Simulation summary

According to an optimally tuned hybrid (PBE-based), In5TlS8 (space group Cm) has a short-range HFX fraction αSR (tuned) of 23.8 % and a Wannier function spread (tuning orbital) of 2.56 Å².